Relaxed structures from a DFT study of Ta at the coincidence interface of Cu(111) with C-terminated 3C-SiC(-1-1-1)

They can include metastable forms and reference structures, such as a clean host or a free molecule. Learned potentials proposed many of the starting structures, and made any amorphous part.

A periodic cell (C36Cu90Si36Ta), relaxed in r2SCAN with the first 31 atoms held:
163
Lattice="8.8487 2.1895 0 -6.3205 6.5684 0 0 0 24.6943" pbc="T T T"
C 0.001 0.001 20.831
C 5.888 1.471 20.833
C -2.095 2.19 20.832
C 0.859 2.926 20.833
C 3.794 3.65 20.831
C -1.263 5.11 20.837
C 1.683 5.849 20.832
C 4.634 6.554 20.833
C -3.376 7.291 20.832
Si -0.4 1.711 21.481
Si 2.542 2.426 21.503
Si 5.48 3.178 21.503
Si -2.523 3.886 21.495
Si 0.427 4.63 21.495
Si 3.36 5.346 21.503
Si -4.638 6.063 21.481
Si -1.692 6.813 21.495
Si 1.25 7.556 21.481
Cu 0.001 0.001 23.526
Cu -1.202 2.199 23.702
Cu 1.297 2.203 23.661
Cu 3.759 2.185 23.695
Cu 6.296 2.212 23.661
Cu 2.542 4.413 23.695
Cu 5.08 4.353 23.695
Cu -3.814 6.512 23.702
Cu 3.789 6.536 23.661
Cu 1.228 6.618 23.702
Cu -2.509 4.327 23.794
Cu 0.038 4.422 23.794
Cu -1.317 6.581 23.794
Cu 0.061 1.426 1.045
Cu -5.026 5.801 1.049
Cu 1.307 8.023 1.046
Cu 2.584 1.421 1.088
Cu 5.104 1.456 1.11
Cu -1.208 3.622 1.115
Cu 1.326 3.611 1.1
Cu 3.837 3.624 1.106
Cu 6.37 3.639 1.086
Cu -2.493 5.804 1.12
Cu 0.041 5.829 1.118
Cu 2.557 5.811 1.083
Cu 5.082 5.804 1.112
Cu 1.354 0.671 3.127
Cu 0.095 2.858 3.141
Cu 7.677 2.87 3.125
Cu 1.352 5.054 3.15
Cu 2.61 7.25 3.124
Cu -2.444 2.871 3.158
Cu 2.623 2.86 3.158
Cu 5.148 2.882 3.162
Cu -3.717 5.058 3.154
Cu -1.177 5.059 3.165
Cu 3.867 5.058 3.161
Cu -2.434 7.252 3.163
Cu 0.093 7.262 3.151
Cu -1.132 2.108 5.196
Cu 1.401 2.102 5.203
Cu 3.931 2.117 5.223
Cu 6.452 2.122 5.209
Cu -2.403 4.308 5.205
Cu 0.137 4.297 5.199
Cu 2.656 4.295 5.218
Cu 5.178 4.311 5.219
Cu -6.188 6.492 5.192
Cu -3.657 6.499 5.21
Cu -1.124 6.502 5.212
Cu 1.401 6.493 5.198
Cu 3.916 6.498 5.206
Cu -1.093 3.545 7.234
Cu 0.173 1.351 7.255
Cu 2.717 1.359 7.29
Cu 5.234 1.369 7.295
Cu 1.443 3.526 7.27
Cu 3.96 3.542 7.298
Cu 6.479 3.555 7.271
Cu -4.88 5.746 7.257
Cu 0.187 5.734 7.252
Cu 2.702 5.733 7.263
Cu 5.221 5.749 7.264
Cu -2.341 5.752 7.266
Cu 1.439 7.929 7.25
Cu 1.467 0.612 9.328
Cu -2.324 2.831 9.3
Cu 0.184 2.774 9.304
Cu 7.777 2.796 9.306
Cu 1.497 4.942 9.316
Cu -3.562 5.02 9.31
Cu -1.021 4.963 9.29
Cu 4.014 5.003 9.334
Cu 0.246 7.144 9.315
Cu 2.752 7.177 9.322
Cu 2.763 2.761 9.41
Cu 5.26 2.802 9.404
Cu -2.274 7.184 9.402
Cu 6.602 1.944 11.34
Cu 1.591 6.321 11.344
Cu -6.141 6.447 11.338
Cu -1.123 2.05 11.364
Cu 1.391 2.09 11.38
Cu 0.274 4.161 11.383
Cu -2.233 4.319 11.372
Cu 2.857 4.257 11.39
Cu 5.38 4.325 11.385
Cu -0.933 6.289 11.361
Cu -3.606 6.476 11.355
Cu 4.125 6.495 11.353
Ta 4.093 2.007 11.884
C 5.817 1.51 13.249
C -1.29 5.127 13.24
C 2.934 0.772 13.276
C -2.148 2.233 13.254
C 8.804 2.223 13.313
C 0.782 2.942 13.26
C 3.741 3.653 13.261
C -4.24 4.409 13.302
C 1.643 5.856 13.299
Si -0.471 1.727 13.886
Si 5.487 3.239 13.933
Si -2.558 3.924 13.889
Si 0.386 4.645 13.891
Si 3.329 5.402 13.886
Si -4.688 6.099 13.885
Si -1.704 6.772 13.931
Si 1.233 7.565 13.868
Si 2.405 2.475 13.951
C -0.455 1.726 15.792
C 2.5 2.45 15.811
C 5.444 3.184 15.801
C -2.548 3.915 15.792
C 0.394 4.636 15.793
C 3.347 5.365 15.785
C -4.656 6.107 15.787
C -1.709 6.831 15.802
C 1.224 7.562 15.777
Si 1.226 1.227 16.429
Si 4.188 1.962 16.433
Si 7.143 2.691 16.423
Si -0.867 3.424 16.43
Si 2.079 4.164 16.431
Si 5.032 4.896 16.427
Si -2.98 5.608 16.429
Si -0.017 6.339 16.428
Si 2.921 7.075 16.406
C 1.248 1.227 18.312
C 4.196 1.956 18.312
C 7.147 2.687 18.309
C -0.853 3.418 18.316
C 2.094 4.15 18.313
C 5.045 4.875 18.311
C -2.964 5.603 18.313
C -0.017 6.338 18.313
C 2.933 7.067 18.299
Si 2.933 0.734 18.946
Si 5.884 1.473 18.946
Si -2.113 2.201 18.946
Si 8.835 2.198 18.938
Si 0.835 2.93 18.947
Si 3.781 3.66 18.947
Si 1.671 5.854 18.945
Si 4.619 6.575 18.943
Si -1.276 5.118 18.952

A periodic cell (C36Cu90Si36Ta), relaxed in r2SCAN with the first 31 atoms held:
163
Lattice="8.8487 2.1895 0 -6.3205 6.5684 0 0 0 24.6943" pbc="T T T"
C 0.001 0.001 20.831
C 5.888 1.471 20.833
C -2.095 2.19 20.832
C 0.859 2.926 20.833
C 3.794 3.65 20.831
C -1.263 5.11 20.837
C 1.683 5.849 20.832
C 4.634 6.554 20.833
C -3.376 7.291 20.832
Si -0.4 1.711 21.481
Si 2.542 2.426 21.503
Si 5.48 3.178 21.503
Si -2.523 3.886 21.495
Si 0.427 4.63 21.495
Si 3.36 5.346 21.503
Si -4.638 6.063 21.481
Si -1.692 6.813 21.495
Si 1.25 7.556 21.481
Cu 0.001 0.001 23.526
Cu -1.202 2.199 23.702
Cu 1.297 2.203 23.661
Cu 3.759 2.185 23.695
Cu 6.296 2.212 23.661
Cu 2.542 4.413 23.695
Cu 5.08 4.353 23.695
Cu -3.814 6.512 23.702
Cu 3.789 6.536 23.661
Cu 1.228 6.618 23.702
Cu -2.509 4.327 23.794
Cu 0.038 4.422 23.794
Cu -1.317 6.581 23.794
Cu 0.028 1.354 1.04
Cu 2.551 1.352 1.091
Cu 5.069 1.389 1.115
Cu 1.29 3.541 1.102
Cu -1.241 3.552 1.113
Cu 3.801 3.553 1.103
Cu 6.335 3.567 1.085
Cu -5.059 5.733 1.051
Cu -2.525 5.736 1.122
Cu 2.522 5.742 1.091
Cu 5.048 5.735 1.103
Cu 0.004 5.761 1.119
Cu 1.271 7.953 1.055
Cu 1.287 0.54 3.129
Cu 0.029 2.723 3.143
Cu 7.612 2.739 3.129
Cu 2.543 7.121 3.135
Cu -2.51 2.738 3.152
Cu 2.555 2.728 3.16
Cu 5.08 2.749 3.162
Cu -3.783 4.925 3.154
Cu -1.241 4.926 3.162
Cu 1.281 4.921 3.156
Cu 3.802 4.923 3.156
Cu -2.501 7.119 3.168
Cu 0.024 7.129 3.154
Cu -1.229 1.913 5.204
Cu 1.3 1.911 5.21
Cu 3.827 1.922 5.224
Cu 6.355 1.926 5.205
Cu -2.496 4.11 5.202
Cu 0.031 4.096 5.209
Cu 2.55 4.104 5.216
Cu 5.082 4.112 5.215
Cu -3.758 6.304 5.211
Cu -1.223 6.298 5.212
Cu 1.294 6.299 5.204
Cu 3.814 6.299 5.202
Cu 2.564 8.493 5.204
Cu 5.088 5.489 7.246
Cu 0.048 1.1 7.288
Cu 2.571 1.107 7.297
Cu -1.222 3.276 7.271
Cu 1.296 3.272 7.287
Cu 3.813 3.295 7.284
Cu 6.353 3.293 7.264
Cu -5.01 5.489 7.259
Cu -2.474 5.484 7.258
Cu 0.049 5.47 7.264
Cu 2.558 5.479 7.263
Cu -1.215 7.675 7.267
Cu 1.309 7.676 7.252
Cu 5.075 2.493 9.326
Cu 7.598 2.479 9.318
Cu -1.185 4.636 9.318
Cu 1.325 4.643 9.339
Cu -3.714 4.674 9.293
Cu 3.83 4.701 9.321
Cu 6.328 4.674 9.309
Cu -2.436 6.848 9.325
Cu 0.074 6.84 9.324
Cu 2.586 6.864 9.302
Cu 0.046 2.429 9.41
Cu 2.543 2.453 9.415
Cu -4.992 6.842 9.384
Cu 6.271 1.636 11.338
Cu 1.414 6.03 11.346
Cu 2.458 8.231 11.312
Cu 3.857 1.609 11.394
Cu -1.384 1.691 11.36
Cu -2.42 3.841 11.386
Cu 0.128 3.84 11.409
Cu 2.684 3.894 11.407
Cu 5.04 3.892 11.401
Cu -1.123 5.942 11.371
Cu -3.629 5.981 11.36
Cu 3.938 6.167 11.36
Ta 1.264 1.537 11.857
C 2.918 0.863 13.224
C 0.049 0.147 13.269
C 5.897 1.568 13.303
C -2.122 2.29 13.259
C 0.836 3.031 13.297
C 3.802 3.776 13.269
C -4.197 4.483 13.264
C -1.268 5.2 13.278
C 1.699 5.948 13.318
Si -0.494 1.816 13.946
Si 5.477 3.259 13.891
Si -2.529 3.986 13.899
Si 0.42 4.762 13.909
Si 3.382 5.467 13.89
Si -4.621 6.136 13.919
Si -1.673 6.91 13.867
Si 1.268 7.649 13.863
Si 2.589 2.597 13.951
C -0.42 1.778 15.813
C 2.526 2.507 15.809
C 5.475 3.239 15.794
C -2.523 3.96 15.796
C 0.422 4.696 15.798
C 3.379 5.429 15.796
C -4.625 6.159 15.798
C -1.695 6.886 15.773
C 1.274 7.628 15.778
Si 1.265 1.282 16.434
Si 4.223 2.011 16.427
Si 7.156 2.74 16.429
Si -0.841 3.484 16.437
Si 2.108 4.222 16.432
Si 5.059 4.934 16.43
Si -2.939 5.659 16.427
Si 0.002 6.405 16.409
Si 2.949 7.123 16.422
C 1.266 1.257 18.313
C 4.211 1.986 18.311
C 7.164 2.718 18.313
C -0.837 3.448 18.318
C 2.11 4.181 18.314
C 5.061 4.904 18.316
C -2.948 5.632 18.312
C -0.002 6.374 18.302
C 2.952 7.099 18.309
Si 0 0.036 18.94
Si 2.95 0.76 18.947
Si 5.897 1.501 18.946
Si -2.101 2.228 18.948
Si 0.85 2.958 18.948
Si 3.795 3.687 18.947
Si -4.214 4.41 18.946
Si 1.683 5.883 18.943
Si -1.261 5.148 18.95

A periodic cell (C36Cu90Si36Ta), relaxed in r2SCAN with the first 31 atoms held:
163
Lattice="8.8487 2.1895 0 -6.3205 6.5684 0 0 0 24.6943" pbc="T T T"
C 0.001 0.001 20.831
C 5.888 1.471 20.833
C -2.095 2.19 20.832
C 0.859 2.926 20.833
C 3.794 3.65 20.831
C -1.263 5.11 20.837
C 1.683 5.849 20.832
C 4.634 6.554 20.833
C -3.376 7.291 20.832
Si -0.4 1.711 21.481
Si 2.542 2.426 21.503
Si 5.48 3.178 21.503
Si -2.523 3.886 21.495
Si 0.427 4.63 21.495
Si 3.36 5.346 21.503
Si -4.638 6.063 21.481
Si -1.692 6.813 21.495
Si 1.25 7.556 21.481
Cu 0.001 0.001 23.526
Cu -1.202 2.199 23.702
Cu 1.297 2.203 23.661
Cu 3.759 2.185 23.695
Cu 6.296 2.212 23.661
Cu 2.542 4.413 23.695
Cu 5.08 4.353 23.695
Cu -3.814 6.512 23.702
Cu 3.789 6.536 23.661
Cu 1.228 6.618 23.702
Cu -2.509 4.327 23.794
Cu 0.038 4.422 23.794
Cu -1.317 6.581 23.794
Cu 0.046 1.462 1.044
Cu -5.041 5.836 1.05
Cu 1.293 8.058 1.044
Cu 2.569 1.456 1.085
Cu 5.088 1.49 1.105
Cu 1.312 3.646 1.102
Cu -1.221 3.656 1.115
Cu 3.822 3.658 1.104
Cu 6.356 3.675 1.085
Cu -2.506 5.838 1.114
Cu 2.543 5.844 1.081
Cu 5.066 5.838 1.109
Cu 0.027 5.862 1.114
Cu 1.322 0.74 3.122
Cu 0.067 2.925 3.144
Cu 7.648 2.94 3.124
Cu -3.742 5.124 3.144
Cu 0.064 7.33 3.144
Cu 2.58 7.315 3.12
Cu -2.474 2.938 3.156
Cu 2.595 2.925 3.155
Cu 5.12 2.948 3.156
Cu -1.204 5.125 3.158
Cu 1.321 5.12 3.15
Cu 3.837 5.122 3.158
Cu -2.463 7.316 3.155
Cu -1.178 2.214 5.199
Cu 1.355 2.204 5.203
Cu 3.891 2.21 5.213
Cu 6.415 2.224 5.205
Cu -2.441 4.406 5.204
Cu 0.087 4.395 5.204
Cu 2.61 4.39 5.21
Cu 5.137 4.409 5.215
Cu -6.233 6.587 5.182
Cu -3.706 6.595 5.192
Cu -1.164 6.595 5.201
Cu 1.353 6.59 5.195
Cu 3.879 6.596 5.19
Cu 0.105 1.48 7.245
Cu -4.939 5.874 7.245
Cu -2.403 5.885 7.244
Cu 2.652 5.862 7.235
Cu 2.647 1.488 7.264
Cu 5.189 1.494 7.27
Cu -1.153 3.68 7.271
Cu 1.371 3.663 7.268
Cu 3.905 3.676 7.274
Cu 6.43 3.69 7.27
Cu 0.126 5.86 7.265
Cu 5.171 5.886 7.259
Cu 1.386 8.051 7.251
Cu 1.387 0.764 9.311
Cu 0.104 2.933 9.342
Cu 2.658 2.929 9.332
Cu 7.702 2.936 9.31
Cu -2.418 2.989 9.336
Cu 5.2 2.966 9.349
Cu 1.441 5.109 9.316
Cu -3.633 5.199 9.306
Cu -1.112 5.159 9.336
Cu 3.956 5.159 9.31
Cu 0.182 7.309 9.329
Cu 2.702 7.326 9.301
Cu -2.36 7.359 9.325
Cu -6.195 6.591 11.335
Cu 1.547 6.568 11.334
Cu 4.068 6.654 11.348
Cu 6.454 2.136 11.386
Cu -1.219 2.175 11.351
Cu 1.377 2.194 11.376
Cu 2.826 4.401 11.36
Cu -2.372 4.506 11.392
Cu -3.618 6.715 11.361
Cu -1.096 6.673 11.401
Cu 3.934 2.272 11.454
Cu 5.264 4.415 11.465
Ta 0.2 4.413 11.566
C 3.776 3.645 13.226
C -1.244 5.091 13.23
C 2.924 0.734 13.291
C 0.802 2.953 13.277
C 6.714 4.375 13.257
C 1.617 5.785 13.265
C 4.622 6.571 13.291
C -0.451 8.018 13.262
C 2.503 8.744 13.319
Si -0.455 1.691 13.883
Si 2.508 2.446 13.878
Si 5.456 3.15 13.869
Si -2.549 3.876 13.892
Si 3.35 5.341 13.855
Si -4.66 6.08 13.884
Si -1.704 6.817 13.887
Si 1.229 7.527 13.873
Si 0.417 4.627 14.061
C -0.442 1.703 15.79
C 2.511 2.435 15.782
C 5.46 3.159 15.777
C -2.539 3.892 15.789
C 3.351 5.346 15.772
C -4.648 6.08 15.794
C -1.699 6.802 15.787
C 1.243 7.529 15.786
C 0.399 4.616 15.88
Si 1.248 1.212 16.413
Si 4.197 1.943 16.41
Si 7.147 2.669 16.409
Si -0.874 3.385 16.449
Si 2.114 4.129 16.441
Si 5.04 4.862 16.407
Si -2.968 5.592 16.422
Si -0.021 6.343 16.448
Si 2.935 7.052 16.409
C 1.256 1.216 18.307
C 4.202 1.944 18.305
C 7.153 2.674 18.305
C -0.851 3.402 18.327
C 2.103 4.137 18.321
C 5.05 4.861 18.304
C -2.958 5.59 18.312
C -0.013 6.33 18.326
C 2.941 7.052 18.305
Si 5.887 1.467 18.944
Si 8.841 2.188 18.93
Si 0.842 2.916 18.945
Si 3.789 3.647 18.943
Si 6.736 4.374 18.943
Si 1.677 5.844 18.945
Si 4.625 6.562 18.939
Si -3.381 7.292 18.939
Si -1.275 5.108 18.953

A periodic cell (C36Cu90Si36Ta), relaxed in r2SCAN with the first 31 atoms held:
163
Lattice="8.8487 2.1895 0 -6.3205 6.5684 0 0 0 24.6943" pbc="T T T"
C 0.001 0.001 20.831
C 5.888 1.471 20.833
C -2.095 2.19 20.832
C 0.859 2.926 20.833
C 3.794 3.65 20.831
C -1.263 5.11 20.837
C 1.683 5.849 20.832
C 4.634 6.554 20.833
C -3.376 7.291 20.832
Si -0.4 1.711 21.481
Si 2.542 2.426 21.503
Si 5.48 3.178 21.503
Si -2.523 3.886 21.495
Si 0.427 4.63 21.495
Si 3.36 5.346 21.503
Si -4.638 6.063 21.481
Si -1.692 6.813 21.495
Si 1.25 7.556 21.481
Cu 0.001 0.001 23.526
Cu -1.202 2.199 23.702
Cu 1.297 2.203 23.661
Cu 3.759 2.185 23.695
Cu 6.296 2.212 23.661
Cu 2.542 4.413 23.695
Cu 5.08 4.353 23.695
Cu -3.814 6.512 23.702
Cu 3.789 6.536 23.661
Cu 1.228 6.618 23.702
Cu -2.509 4.327 23.794
Cu 0.038 4.422 23.794
Cu -1.317 6.581 23.794
Cu 0.019 1.453 1.043
Cu -5.071 5.828 1.044
Cu 1.263 8.049 1.044
Cu 2.54 1.447 1.079
Cu 5.059 1.484 1.102
Cu -1.248 3.648 1.114
Cu 1.283 3.638 1.102
Cu 3.793 3.651 1.101
Cu 6.328 3.667 1.08
Cu -2.535 5.829 1.114
Cu 2.512 5.838 1.079
Cu 5.038 5.831 1.102
Cu -0.004 5.854 1.114
Cu 1.271 0.723 3.118
Cu 0.014 2.91 3.14
Cu 2.541 2.907 3.145
Cu 5.07 2.936 3.145
Cu 7.595 2.927 3.118
Cu -3.801 5.107 3.141
Cu 1.266 5.105 3.149
Cu 3.78 5.112 3.146
Cu -2.518 7.301 3.15
Cu 0.008 7.313 3.14
Cu 2.524 7.303 3.118
Cu -2.527 2.925 3.15
Cu -1.259 5.11 3.159
Cu 0.009 0.002 5.175
Cu -1.256 2.193 5.193
Cu 1.278 2.178 5.193
Cu 3.818 2.193 5.194
Cu 6.337 2.202 5.192
Cu -2.527 4.386 5.201
Cu 0.006 4.371 5.202
Cu 2.531 4.364 5.196
Cu 5.053 4.393 5.195
Cu -3.782 6.568 5.193
Cu -1.247 6.571 5.2
Cu 1.27 6.569 5.193
Cu 3.787 6.572 5.193
Cu 0.005 1.455 7.24
Cu 2.57 1.468 7.235
Cu 6.309 3.674 7.237
Cu -5.049 5.848 7.24
Cu 2.529 5.809 7.236
Cu 1.284 8.028 7.241
Cu 5.094 1.465 7.256
Cu 1.266 3.626 7.256
Cu 3.802 3.649 7.263
Cu -1.27 3.652 7.263
Cu 0.019 5.824 7.261
Cu -2.508 5.853 7.261
Cu 5.049 5.859 7.257
Cu 1.31 0.769 9.269
Cu -0.04 2.901 9.315
Cu 2.549 2.918 9.326
Cu 5.068 2.93 9.325
Cu 7.55 2.933 9.269
Cu -2.573 2.963 9.329
Cu 1.272 5.04 9.329
Cu -1.25 5.112 9.332
Cu 3.799 5.104 9.327
Cu -3.771 5.169 9.316
Cu -2.451 7.331 9.33
Cu 0.06 7.266 9.316
Cu 2.557 7.253 9.269
Cu 6.274 2.046 11.352
Cu -1.429 2.163 11.353
Cu 3.784 2.234 11.444
Cu 1.176 2.316 11.352
Cu 5.046 4.345 11.445
Cu -0.055 4.36 11.415
Cu 2.587 4.379 11.444
Cu -2.498 4.455 11.414
Cu 1.391 6.431 11.352
Cu -1.197 6.525 11.416
Ta -6.308 6.57 11.415
Cu 3.963 6.594 11.353
Cu -3.717 6.741 11.353
C 3.796 3.651 13.231
C -1.26 5.111 13.221
C 2.957 0.736 13.292
C -2.11 2.192 13.289
C 0.84 2.915 13.287
C -4.213 4.389 13.289
C 1.691 5.835 13.291
C -0.409 8.028 13.286
C 0.004 0.002 13.426
Si -0.433 1.735 13.926
Si 2.529 2.438 13.877
Si 5.479 3.16 13.876
Si -2.522 3.897 13.888
Si 0.422 4.625 13.888
Si 3.379 5.355 13.877
Si -4.598 6.082 13.927
Si -1.681 6.81 13.888
Si 1.249 7.516 13.926
C -0.424 1.713 15.816
C 2.533 2.438 15.784
C 5.476 3.165 15.784
C -2.524 3.901 15.791
C 0.418 4.622 15.791
C 3.375 5.35 15.785
C -4.623 6.084 15.817
C -1.678 6.809 15.791
C 1.262 7.535 15.816
Si 1.269 1.224 16.423
Si 4.215 1.948 16.413
Si 7.16 2.678 16.422
Si -0.843 3.412 16.431
Si 2.109 4.138 16.413
Si 5.06 4.867 16.413
Si -2.942 5.597 16.431
Si 0 6.323 16.431
Si 2.955 7.052 16.423
C 1.267 1.22 18.314
C 4.212 1.946 18.309
C 7.163 2.677 18.314
C -0.838 3.411 18.32
C 2.109 4.141 18.309
C 5.062 4.865 18.308
C -2.946 5.593 18.32
C -0.002 6.327 18.32
C 2.953 7.055 18.314
Si 0.002 0.001 18.932
Si 5.896 1.465 18.941
Si -2.1 2.192 18.94
Si 0.85 2.923 18.941
Si 3.794 3.651 18.937
Si 1.685 5.843 18.941
Si 4.636 6.564 18.941
Si -3.37 7.295 18.941
Si -1.262 5.11 18.952

A periodic cell (C36Cu90Si36Ta), relaxed in r2SCAN with the first 31 atoms held:
163
Lattice="8.8487 2.1895 0 -6.3205 6.5684 0 0 0 24.6943" pbc="T T T"
C 0.001 0.001 20.831
C 5.888 1.471 20.833
C -2.095 2.19 20.832
C 0.859 2.926 20.833
C 3.794 3.65 20.831
C -1.263 5.11 20.837
C 1.683 5.849 20.832
C 4.634 6.554 20.833
C -3.376 7.291 20.832
Si -0.4 1.711 21.481
Si 2.542 2.426 21.503
Si 5.48 3.178 21.503
Si -2.523 3.886 21.495
Si 0.427 4.63 21.495
Si 3.36 5.346 21.503
Si -4.638 6.063 21.481
Si -1.692 6.813 21.495
Si 1.25 7.556 21.481
Cu 0.001 0.001 23.526
Cu -1.202 2.199 23.702
Cu 1.297 2.203 23.661
Cu 3.759 2.185 23.695
Cu 6.296 2.212 23.661
Cu 2.542 4.413 23.695
Cu 5.08 4.353 23.695
Cu -3.814 6.512 23.702
Cu 3.789 6.536 23.661
Cu 1.228 6.618 23.702
Cu -2.509 4.327 23.794
Cu 0.038 4.422 23.794
Cu -1.317 6.581 23.794
Cu 0.018 1.454 1.04
Cu -5.066 5.83 1.04
Cu 1.266 8.046 1.039
Cu 2.542 1.45 1.088
Cu 5.062 1.483 1.105
Cu -1.248 3.645 1.115
Cu 1.285 3.638 1.105
Cu 3.796 3.65 1.104
Cu 6.328 3.666 1.088
Cu -2.535 5.832 1.115
Cu 2.517 5.836 1.088
Cu 5.04 5.831 1.106
Cu 0.002 5.854 1.115
Cu 1.265 0.731 3.114
Cu 0.016 2.909 3.144
Cu 7.597 2.913 3.113
Cu -3.796 5.11 3.146
Cu 0.015 7.312 3.145
Cu 2.541 7.306 3.114
Cu -2.526 2.922 3.154
Cu 2.546 2.912 3.16
Cu 5.068 2.934 3.161
Cu -1.255 5.11 3.15
Cu 1.276 5.104 3.153
Cu 3.788 5.107 3.162
Cu -2.515 7.305 3.154
Cu -1.257 2.166 5.177
Cu 1.278 2.189 5.21
Cu 3.813 2.192 5.226
Cu 6.335 2.19 5.208
Cu -2.52 4.382 5.191
Cu 0.015 4.372 5.191
Cu 2.541 4.373 5.227
Cu 5.065 4.384 5.226
Cu -6.306 6.569 5.189
Cu -3.795 6.586 5.177
Cu -1.245 6.572 5.191
Cu 1.302 6.575 5.177
Cu 3.806 6.571 5.21
Cu -1.258 3.613 7.22
Cu 0.054 5.846 7.218
Cu -2.536 5.865 7.219
Cu 0.009 1.449 7.252
Cu 5.083 1.448 7.283
Cu 2.54 1.476 7.274
Cu 1.267 3.646 7.284
Cu 3.809 3.648 7.298
Cu 6.324 3.636 7.274
Cu 2.561 5.834 7.274
Cu -5.046 5.85 7.252
Cu 5.078 5.851 7.285
Cu 1.295 8.028 7.252
Cu 1.284 0.723 9.333
Cu 0.026 2.868 9.342
Cu 7.606 2.926 9.332
Cu -3.82 5.13 9.341
Ta -1.244 5.11 9.324
Cu 0.061 7.331 9.34
Cu 2.541 7.299 9.332
Cu -2.548 2.879 9.361
Cu 2.541 2.934 9.368
Cu 5.064 2.906 9.369
Cu 1.34 5.096 9.359
Cu 3.828 5.106 9.368
Cu -2.526 7.353 9.359
Cu 6.338 2.106 11.395
Cu -1.366 2.171 11.388
Cu 1.207 2.229 11.396
Cu 1.36 6.471 11.386
Cu -6.306 6.567 11.356
Cu 3.886 6.613 11.393
Cu -3.73 6.684 11.387
Cu 3.786 2.218 11.494
Cu -0.014 4.308 11.48
Cu 5.066 4.348 11.495
Cu -2.548 4.449 11.479
Cu 2.585 4.385 11.492
Cu -1.166 6.574 11.479
C 0.003 0.003 13.337
C 2.955 0.751 13.295
C 0.828 2.935 13.286
C 3.795 3.652 13.252
C -4.191 4.39 13.289
C 6.727 4.375 13.293
C -1.261 5.112 13.261
C 1.703 5.83 13.296
C -0.421 8.009 13.286
Si -0.427 1.705 13.885
Si 2.515 2.445 13.882
Si 5.48 3.146 13.882
Si -2.526 3.882 13.909
Si 0.436 4.631 13.91
Si 3.39 5.364 13.883
Si -4.629 6.092 13.885
Si -1.694 6.822 13.908
Si 1.272 7.538 13.885
C -0.423 1.709 15.797
C 2.529 2.442 15.789
C 5.476 3.161 15.789
C -2.52 3.898 15.803
C 0.419 4.628 15.803
C 3.38 5.353 15.79
C -4.628 6.087 15.797
C -1.683 6.809 15.802
C 1.266 7.539 15.798
Si 1.264 1.22 16.413
Si 4.211 1.949 16.416
Si 7.166 2.676 16.412
Si -0.838 3.407 16.427
Si 2.112 4.142 16.417
Si 5.061 4.864 16.417
Si -2.95 5.597 16.426
Si 0.003 6.331 16.427
Si 2.955 7.059 16.413
C 1.266 1.219 18.31
C 4.21 1.946 18.312
C 7.164 2.677 18.31
C -0.836 3.409 18.318
C 2.11 4.143 18.312
C 5.062 4.864 18.312
C -2.948 5.593 18.318
C -0.001 6.33 18.318
C 2.952 7.056 18.31
Si 0.002 0.002 18.928
Si 5.897 1.466 18.938
Si -2.098 2.191 18.939
Si 0.851 2.922 18.939
Si 3.794 3.651 18.938
Si -1.262 5.111 18.947
Si 1.684 5.846 18.939
Si 4.635 6.564 18.938
Si -3.373 7.295 18.938
